Computed values

Fe-Co compound FeCo2 [C2/m], (001) in-plane biaxial strain of +1.5% / SevenNet-0 (machine-learned potential) / strain energy per atom 0.682 meV atom⁻¹ / mean in-plane normal stress in the tension-positive convention 0.292 GPa
Fe-In compound Fe3In2 [R-3m], (0001) in-plane biaxial strain of +1% / r2SCAN / density of states within about 0.2 eV of the Fermi energy 0.780 states/eV per atom / degree of spin polarisation around EF -54.68 % / highest spin magnetic moment among all atomic sites 2.507 Bohr magnetons
LiSr2CoN2 [P42/mnm], spins alternating (001) planes / LDA (remark: doubtful: it includes the strain energy of another functional's geometry) / relative energy (reference: run with ferromagnetic initial moments) 27.65 meV per Co atom
cesium lead iodide (CsPbI3) [P4/mbm], (001) in-plane biaxial strain of +1% / PBE / direction-averaged hole mass mh (harmonic mean) 0.232 mₑ / strain energy per atom 0.799 meV atom⁻¹ / mean in-plane normal stress in the tension-positive convention 0.259 GPa
ilmenite-type NaNbO3 [R-3] / SevenNet-0 (machine-learned potential) / enthalpy of formation -2.45 eV atom⁻¹ [measured: NaNbO3 (orthorhombic, Pbcm): formation enthalpy = -1287 kJ/mol (298 K)]
palladium platinum nickel silicide PdPt2NiSi2 [R-3m] / LDA / enthalpy of formation -0.39 eV atom⁻¹
ZrAsBr, freestanding sheet, strained +2% along both in-plane axes / PBE (remark: without LO-TO splitting) / highest optical phonon frequency at Γ 246 cm⁻¹
Mo-Ag-Pt compound Mo6AgPt [Pm-3] / WC / density of states within about 0.2 eV of the Fermi energy 0.795 states/eV per atom